Calculated properties

1. Ca3CoC4 (C2/m): optB88-vdW DOS within ~0.2 eV of E_F 0.317 states/eV per atom
2. Au4GeBi2S (I4/mmm): GGA-PBEsol DOS within ~0.2 eV of E_F 0.393 states/eV per atom
3. Sc2Ru2Al (Immm), using the Sc2Co2Al cell parameters: GGA-PBEsol DOS within ~0.2 eV of E_F 0.777 states/eV per atom
4. Au3InSb2 (I4/mmm): WC DOS within ~0.2 eV of E_F 0.421 states/eV per atom
5. ordered Hf1.5Zr0.5Rh (P4/mmm), using the Hf3TaRh2 cell parameters: DFT-LDA DOS within ~0.2 eV of E_F 0.763 states/eV per atom
6. MoVP (P-62m), using the NbVP cell parameters: MGGAC DOS within ~0.2 eV of E_F 0.805 states/eV per atom
7. ScRhGa (P-6m2): HSE DOS within ~0.2 eV of E_F 0.403 states/eV per atom, Fermi-surface average of v_F 6.090 10⁵ m/s, VRH shear modulus G 40.58 GPa, Hill-averaged Young's modulus 110.4 GPa, C11 238.2 GPa, C12 170.7 GPa
8. Sr2AgAl (Fm-3m), on the lattice of Sr2AgZn: revTPSS DOS within ~0.2 eV of E_F 0.784 states/eV per atom, Fermi-surface average of v_F 4.328 10⁵ m/s